Simulation summary

When the reaction RhCl(PF3)2* → Rh(PF3)2* + Cl* on Rh(100) is calculated with r2SCAN+rVV10//rev-vdW-DF2 (remark: the same calculation in rev-vdW-DF2 missed its lab check; a bond is so stretched that an adsorbate may be little more than its pieces; it probably has a faster way to split), the energy barrier for the surface reaction from the adsorbed initial state is 0.23 eV.
We ran optB88-vdW//rev-vdW-DF2 on the reaction MoCp2Cl2* → MoCpCl2* + (Cp)* on Mo(110) precovered with 11.4 H per nm² (in-plane cell area 1.75 nm²) (remark: the same calculation in rev-vdW-DF2 missed its lab check on clean surfaces' barriers; an adsorbed state may be short-lived; DFT didn't follow the whole path) and found that its energy barrier for the surface reaction from the adsorbed initial state is 1.32 eV.
When CH3OH(a) → CH2OH(a) + H(a) on the Ru(0001) surface with a preadsorbed fluorine density of 11.8 atoms/nm² (in-plane cell area 1.02 nm²) is calculated with RPBE//rev-vdW-DF2 (remark: the barrier may be too high, as the path starts above the reactants' lowest state), the energy barrier for the surface reaction from the adsorbed initial state is 1.68 eV and the TS energy shift, covered minus clean surface, gas-referenced is 0.38 eV.
We ran r2SCAN+rVV10//rev-vdW-DF2 on the formation of Zn(C2H5)* and C2H5* from Zn(C2H5)2* on the (111) facet of Ir already carrying 4.8 C2H5* per nm² (in-plane cell area 1.03 nm²) (remark: the same calculation in rev-vdW-DF2 missed its lab check on clean surfaces' barriers; it may split as it lands) and found that its energy barrier for the surface reaction from the adsorbed initial state is 0.02 eV.
When the reaction Al(N(CH3)2)(Me-amd)* → Al(Me-amd)* + N(CH3)2* on Al/Cu-terminated θ-CuAl2(101) (Me-amd: N,N'-dimethylacetamidinate) is calculated with rev-vdW-DF2 (remark: this method missed its lab check), the energy barrier for the surface reaction from the adsorbed initial state is 0.79 eV.
We ran rev-vdW-DF2 on dissociation of adsorbed SiH2I2 into SiHI2* and H* on Si-terminated CoSi2(111) bearing 6.3 CH2CHCH2 per nm² (in-plane cell area 1.12 nm²) (remark: this method missed its lab check on clean surfaces' barriers; the surface itself rearranges; the layer rearranges into a higher form than its reference, and a lower one may exist; the search may have missed a lower arrangement of the layer; the barrier may be too low, as DFT didn't follow the whole path) and found that its energy barrier for the surface reaction from the adsorbed initial state is 1.88 eV and its E_TS relative to the gas-phase reactant is 1.40 eV.
When SiBr3Cl* → SiBr2Cl* + Br* on the Si-terminated (10-11) surface of hexagonal MoSi2 is calculated with optB88-vdW//rev-vdW-DF2 (remark: the same calculation in rev-vdW-DF2 missed its lab check; the surface itself rearranges), the energy barrier for the surface reaction from the adsorbed initial state is 0.57 eV and the E_TS relative to the gas-phase reactant is -0.07 eV.
When the reaction cyclo[CH2CH2CH2CH2CH2]* → cyclo[CH2CH2CH2CH2CH]* + H* on Al-terminated Ni2Al3(10-11) is calculated with optB88-vdW//rev-vdW-DF2 (remark: the same calculation in rev-vdW-DF2 missed its lab check), the energy barrier for the surface reaction from the adsorbed initial state is 1.02 eV and the E_TS relative to the gas-phase reactant is 0.52 eV.
We ran r2SCAN+rVV10//rev-vdW-DF2 on the reaction Ni(EtCp)2* → Ni(cyclo[C(CHCH3)CHCHCHCH])(EtCp)* + H* on Al-terminated NiAl(100) (remark: the same calculation in rev-vdW-DF2 missed its lab check) and found that its energy barrier for the surface reaction from the adsorbed initial state is 0.96 eV and its E_TS relative to the gas-phase reactant is -1.17 eV.
We ran r2SCAN+rVV10//rev-vdW-DF2 on the reaction SiHCl3* → SiCl3* + H* on Si-terminated MnP-type RhSi(011) (axes b < a < c) precovered with 3.8 CH2CHCH2 per nm² (in-plane cell area 1.58 nm²) (remark: the same calculation in rev-vdW-DF2 missed its lab check on clean surfaces' barriers; the layer has a lower arrangement that the search missed; the layer rearranges into a higher form than its reference, and a lower one may exist; further bonds break past the saddle) and found that its energy barrier for the surface reaction from the adsorbed initial state is 0.53 eV.